First-principles data

formula, system, functional, remark, result
HF2⁻-mediated Si–N bond breaking in the Si(OH)3-NHSiH3 cluster model of silicon nitride in water, "extra explicit waters: 4, etchant: 1 M, mechanism: associative", r²SCAN-D4/SMD//B3LYP-D4, this method missed its lab check; the change with temperature is unreliable; ωB97M-V's Si-N barriers are far below those from measured etch rates, log10 of the Eyring rate constant per bond (s⁻¹) at 80 °C and 1 M etchant 5.7
Ge–Ge scission by HF in aqueous media (germanium modeled as the GeH2(GeH3)–GeH3 cluster), "etchant at 1 mol/L, no additional explicit waters, direct adduct-free path", PBE0-D3(BJ)/SMD//B3LYP-D4, this method missed its lab check; the change with temperature is unreliable; ωB97M-V's barriers for Ge and SiGe are far above those from measured etch rates, log10 of the Eyring rate constant per bond (s⁻¹) at 80 °C and 1 M etchant -16.6
HF2⁻-mediated Si–Ge bond scission in the SiGe model cluster Si(GeH3)(OH)2-GeH3 in water, "extra explicit waters: 4, etchant: 1 M, mechanism: associative", LC-ωPBE-D3(BJ)/SMD//B3LYP-D4, this method missed its lab check; the change with temperature is unreliable; ωB97M-V's barriers for Ge and SiGe are far above those from measured etch rates, log10 of the Eyring rate constant per bond (s⁻¹) at 80 °C and 1 M etchant 3.3
HF2⁻-mediated Si–O bond scission in the SiO2 model cluster Si(OSiH3)F2-OSiH3 in water, "1 extra explicit H2O, 1 M etchant, associative mechanism", PBE0-D3(BJ)/SMD//B3LYP-D4, this method missed its lab check; the change with temperature is unreliable; with so few waters the barrier may be far off, log10 of the Eyring rate constant per bond (s⁻¹) at 80 °C and 1 M etchant 3.9
"aqueous cleavage of the Ga-O bond of Ga(OH)2(H2O)-OZn(OH)(H2O)2 (a cluster model of an oxide of In, Ga, Zn or Sn, such as IGZO or ITO) by oxalic acid", "1 M etchant, 3 more waters treated explicitly, bond from the metal to the incoming group forms first", ωB97M-V/C-PCM//B3LYP-D4, "this method missed its lab check; the change with temperature is unreliable; the metal has fewer neighbors than in many solids, so may react far more easily than its film; the metal may hold too few waters; ωB97M-V's barriers on metals are below measured ones; forms with a further bridge, which can be much lower, were left out", log10 of the Eyring rate constant per bond (s⁻¹) at 80 °C and 1 M etchant 3.8
aqueous Ti-O scission with HF as the etching species (TiF3-OTi(OH)3 cluster for TiO2), "1 M etchant, 3 more waters treated explicitly, bond from the metal to the incoming group forms first", r²SCAN-D4/SMD//B3LYP-D4, "this method missed its lab check; the metal has fewer neighbors than in many solids, so may react far more easily than its film; the metal may hold too few waters; ωB97M-V's barriers on metals are below measured ones; forms with a further bridge, which can be much lower, were left out", log10 of the Eyring rate constant per bond (s⁻¹) at 25 °C and 1 M etchant 3.6
wet-chemical oxidation of the Si-Si bond in the SiGe model cluster Si(OH)3-Si(SiH3)(GeH3)2 by aqueous peracetic acid, "3 more waters included explicitly, 1 mol dm⁻³ etchant, oxidation proceeds stepwise", LC-ωPBE-D3(BJ)/SMD//B3LYP-D4, this method missed its lab check; the change with temperature is unreliable, log10 of the Eyring rate constant per bond (s⁻¹) at 80 °C and 1 M etchant -1.5
aqueous cleavage of the Si-O bond of Si(OSiH3)2(O⁻)-OSiH3 (a cluster model of SiO2 in an alkali) by HF2⁻, "extra explicit waters: 3, etchant: 1 M, mechanism: associative", r²SCAN-D4/SMD//B3LYP-D4, this method missed its lab check; the change with temperature is unreliable; continuum solvation is poor at so high a charge, log10 of the Eyring rate constant per bond (s⁻¹) at 80 °C and 1 M etchant 5.8
Ge–Ge scission by HF in aqueous media (germanium modeled as the Ge(OH)2F–GeH3 cluster), "extra explicit waters: 3, etchant: 1 M, mechanism: associative", LC-ωPBE-D3(BJ)/SMD//B3LYP-D4, this method missed its lab check; the change with temperature is unreliable; ωB97M-V's barriers for Ge and SiGe are far above those from measured etch rates, log10 of the Eyring rate constant per bond (s⁻¹) at 80 °C and 1 M etchant -16.7
aqueous-phase Ge–F bond cleavage in [GeF4-F]⁻ by H2O with assistance from HF, "extra explicit waters: 3, etchant: 1 M, mechanism: associative", LC-ωPBE-D3(BJ)/SMD//B3LYP-D4, this method missed its lab check; the change with temperature is unreliable, log10 of the Eyring rate constant per bond (s⁻¹) at 80 °C and 1 M etchant 2.3
aqueous cleavage of the Si-O bond of Si(C6H5)(OH)2-OSiH3 (a cluster model of a low-k film or a silane's monolayer) by HF, "extra explicit waters: 3, etchant: 1 M, mechanism: associative", ωB97M-V/C-PCM//B3LYP-D4, this method missed its lab check; the change with temperature is unreliable, log10 of the Eyring rate constant per bond (s⁻¹) at 80 °C and 1 M etchant 2.0
HF2⁻-mediated Hf–O bond scission in the HfO2 model cluster Hf(OH)3-OHf(OH)3 in water, "1 M etchant, 3 more waters treated explicitly, bond from the metal to the incoming group forms first", PBE0-D3(BJ)/SMD//B3LYP-D4, "this method missed its lab check; the change with temperature is unreliable; the metal has fewer neighbors than in many solids, so may react far more easily than its film; the metal may hold too few waters; ωB97M-V's barriers on metals are below measured ones; forms with a further bridge, which can be much lower, were left out", log10 of the Eyring rate constant per bond (s⁻¹) at 80 °C and 1 M etchant 4.7